Simulation summary

Au4AgGa in Cmmm, No. 65 was studied in r2SCAN (remark: doubtful), where its lattice constant b equals 9.065 Å.